HSE06 predicts that NaAl(CO3)(OH)2 (Imma) has a calculated minimum direct energy gap of 7.15 eV, a mass per unit volume of 2.43 g/cm³ and a signed distance to the hull of all other phases (positive above) of -15 meV per atom. Experiment gives it a density of 2.4 g/cm³ (printed as relative density). r2SCAN predicts that CsClO3 (R3m) has a calculated minimum direct energy gap of 5.79 eV. PBE gives Zn2PdO3 (P2/m) a net magnetic moment μ of 0.00 μ_B/atom. PBE predicts that CsTaF6 (R-3m) has a net magnetic moment μ of 0.00 μ_B/atom. r2SCAN gives CoZnGa3 (R-3m) a calculated E_gap of 0.00 eV. r2SCAN gives WCl4 (C2/m) a net magnetic moment μ of 0.00 μ_B/atom. r2SCAN gives Pt3Tl2 (P6_3/mmc) a mass per unit volume of 16.80 g/cm³, a crystal binding energy relative to isolated atoms of 4.40 eV per atom and a density of states at the Fermi energy of 0.10 per eV per atom. r2SCAN predicts that LiPd2Cd (Fm-3m) has a volume per atom of 15.4 A^3/atom.